crystal; symmetry; case; expt.; functional; remark; result
tetragonal KCuZn2S3; P42/mmc, tetragonal; -; -; r²SCAN; -; calculated band-gap energy 1.0 eV
SrCaFe2O4; I-42m; gap: own, wavelength: 589, thickness: 500; -; r2SCAN+U+rVV10; -; "calculated energy of the absorption threshold above the fundamental gap 0.31 eV; calculated Kane energy at the minimum direct band gap 1.85 eV; optical constant n at 589 nm 2.47; birefringence (λ = 589 nm) 0.561"
tetragonal Na4HgIn2Ga; P-4m2, tetragonal; -; -; r²SCAN; -; volume per atom 23 Å³/atom
rhombohedral Ca3MoO6; R-3, rhombohedral; -; -; r²SCAN; -; volume per atom 14 Å³/atom
GdRu4Si3B; P4/nmm; -; -; PBE; -; magnetization M 0.8 μB/atom
rhombohedral WC; R-3m, rhombohedral; -; "WC (P-6m2): Young's modulus 669 GPa (ceramic, 298 K, self-bonded sintered compact); WC (hexagonal, P-6m2): shear modulus 282 GPa"; r²SCAN; -; "shear modulus μ 284.3 GPa; elastic modulus (E) 691 GPa"
rhombohedral Sr2CrRuO6; R-3, rhombohedral; -; -; r²SCAN; -; magnetization M 0.6 μB/atom
tetragonal LaOCl; P4/nmm; -; density 5.41 g/cm³; r2SCAN+D4; -; "ρ_calc 5.42 g/cm3; decomposition energy (negative if stable) -215 meV per atom"
cubic Ni3US4; Pm-3n, cubic; -; -; r²SCAN; -; calculated band-gap energy 0.0 eV
CsFeNiAs2; Pmma; -; -; r²SCAN; -; "ρ_calc 5.59 g/cm3; decomposition energy (negative if stable) -3 meV per atom; crystal binding energy relative to isolated atoms 3.58 eV per atom; D(E_F) 0.29 per eV per atom"
tetragonal GaAlPoTe4; I-4, tetragonal; -; -; r2SCAN+rVV10; -; magnetization M 0.0 μB/atom
rhombohedral AsCl7; R3m, rhombohedral; -; -; r2SCAN+rVV10; -; E_form -0.5 eV per atom
hexagonal Li5NSe; P-6m2, hexagonal; -; -; r2SCAN+rVV10; -; volume per atom 12 Å³/atom
rhombohedral U2AlC2; R-3m, rhombohedral; -; -; r²SCAN; the magnetic order is undecided; "maximum local magnetic moment 1.79 μB; J_s 0.33 T; unsigned degree of spin polarisation at E_F 6 %; magnetic energy difference ΔE = E_other − E_FM (lowest-energy other order) 0.9 meV per magnetic atom"
orthorhombic CsLuF4; Fmmm, orthorhombic; -; -; r²SCAN; -; E_form -3.9 eV per atom
rhombohedral Li5Ti3O8; R-3m, rhombohedral; -; -; r2SCAN+U; the magnetic order is undecided; "maximum local magnetic moment 0.24 μB; J_s 0.00 T; unsigned degree of spin polarisation at E_F 0.0 %; magnetic energy difference ΔE = E_other − E_FM (lowest-energy other order) 0.0 meV per magnetic atom"
hexagonal Y2CuGeBi; P63/mmc, hexagonal; -; -; r²SCAN; -; volume per atom 24 Å³/atom
cubic K2SiF6; -; -; -; the Bethe-Salpeter equation (on r2SCAN's bands); -; "BSE binding energy of the lowest singlet exciton 2.012 eV; splitting between the lowest singlet and the lowest bright exciton 711 meV; first bright exciton's total oscillator strength 10.70 per nm³; f_osc (first bright exciton, optimal polarization) 10.7 per nm³; singlet–triplet exchange splitting of the lowest exciton 251.7 meV"
monoclinic B3O4Cl; C2, monoclinic; -; -; r2SCAN+rVV10; -; volume per atom 12 Å³/atom
cubic TiH3; Pm-3n, cubic; -; -; r²SCAN; -; volume per atom 6 Å³/atom
monoclinic Cu2B2SeS3; C2, monoclinic; -; -; PBEsol, Reuss's bound at 300 K; -; Reuss lower bound on the bulk modulus at T = 300 K from GGA-PBEsol 116 GPa
TiPtSi; Pnma; no spin; -; r²SCAN; -; volume per atom 15 Å³/atom
triclinic LiLu5S8; P-1, triclinic; -; -; r²SCAN; -; E_form -2.2 eV per atom
Fe3O2F5; Cmmm; -; -; r2SCAN+U; -; "maximum local magnetic moment 3.98 μB; J_s 0.00 T; magnetic energy difference ΔE = E_other − E_FM (lowest-energy other order) -213 meV per magnetic atom"